Calculated properties

Calculations on stannite Cu$_2$CdSiTe$_4$ in I-42m, No. 121 with r2SCAN+rVV10, harmonic yield a lowest zone-center optical phonon frequency from r2SCAN (imaginary modes shown as negative) of 42 cm^-1, a highest zone-centre mode frequency from r²SCAN, neglecting LO–TO splitting of 356 cm^-1, a minimum r2SCAN phonon frequency at cell-doubling zone-boundary points (negative if imaginary) of 36 cm^-1, a most negative vibrational frequency with the r2SCAN meta-GGA (0 if all frequencies are real) of 0 cm^-1, a highest phonon frequency calculated with r2SCAN of 363 cm^-1 and a mean phonon wavenumber at the r²SCAN level of 141 cm^-1.